Computed values

formula, symmetry, theory, static dielectric constant κ, expt.
lithium calcium gold phosphide LiCa2AuP2, "Pnma, orthorhombic", r2SCAN, 28.3, -
gallium(III) sulfide, "C2, monoclinic", PBEsol, 10.6, "Ga2S3 (γ, F-43m): static permittivity 7.5 (298 K, infrared reflectivity)"
LuZrO3Cl, "P4/nmm, tetragonal", r2SCAN+rVV10, 22.1, -
aluminum protactinium titanium oxide AlPaTiO6, "P312, trigonal", r2SCAN, 31.8, -
bct-boron nitride, -, r2SCAN+D4, 7.1, "BN (cubic): static permittivity 7.1 (polycrystal, 298 K, hot-pressed compact of crystallites, infrared reflectivity oscillator analysis)"
BaCoIO6, "P312, trigonal", r2SCAN, 9.5, -
ZnPd(CN)4, "P42/mcm, tetragonal", r2SCAN, 3.3, -
YPtSb, F-43m, r2SCAN, 19.4, -
sodium lithium arsenide NaLi5As2, "R-3m, rhombohedral", r2SCAN, 20.7, -
potassium lanthanum telluride KLaTe2, "R-3m, rhombohedral", r2SCAN+rVV10, 11.6, -
barium strontium calcium oxide Ba3Sr2CaO6, "Pmm2, orthorhombic", r2SCAN, 31.9, -
thorium silver arsenide ThAg2As2, "P-3m1, trigonal", r2SCAN, 24.2, -